1. amorphous SiO2 with 4.1 OH/nm², reaction [C6H5O]* + Ru(tmm)(CO)3 → [C6H5O]Ru(tmm)(CO)2* + CO (Ru(tmm)(CO)3 = tricarbonyl(trimethylenemethane)ruthenium) at a full inhibitor layer of phenol (bound by phenol + OH* → C6H5O* + H2O; 4.1 per nm²), at a gas pressure of 10 Pa, in a 1.45 nm² simulation cell: transition-state theory on ωB97M-V//r2SCAN+rVV10 (remark: not checked against measurements; from a constrained structure, not a true saddle; one patch of a glass that a learned potential made; the slab has a lower form; with estimated vibrations) Arrhenius activation energy of the reaction from the adsorbed state at 250 °C 4.42 eV, log10(k/s⁻¹) from the adsorbed state at 250 °C -30.7, log10 of the reaction probability per surface collision at 250 °C -43.1